Computed values

crystal, symmetry, case, theory, calculated band gap [eV], measured
Cu1 Sn1, P6/mmm, -, AM05, 0.0, -
titanium(IV) nitride, Pnma, -, DFT-HSE06, 0.9, Ti3N4 (phase not stated): optical gap 0.93 eV
Al1 B2 N3, Cm, "[100] axis strained by -3%, remaining dimensions unchanged", r2SCAN+rVV10, 3.2, -
ZnPbP2, I-42d, on the lattice of ZnSnP2, DFT-HSE06, 0.8, -
ordered Si₀.₇₅Ge₀.₂₅TeI, P1, "(010) biaxial strain, ε = -1.5%", HSE06+D3(BJ), 1.3, -
Bi1 I6 In1 Rb2, R3̄, "(112̄0)-plane biaxial strain: -3.6%, cell clamped out of plane", DFT-HSE06, 0.7, -
LiS8, C2/m, -, BEEF-vdW, 0.0, -
Br1 Cl3 Cs2 F2 Se1, Fmm2, -, DFT (LDA), 2.1, -
La1 O6 Y3, R3, -, vdW-DF-C09, 4.2, -
Cd1 In2 N4 Si1, I4̄2m, -, evGW@r2SCAN, 1.7, -
chalcopyrite zinc tin arsenide, -, -, GW (G0W0 from HSE06), 0.8, "band gap 0.73 eV (chalcopyrite, 300 K)"
Ni2 Si3 V1, P4̄m2, -, DFT-r2SCAN, 0.0, -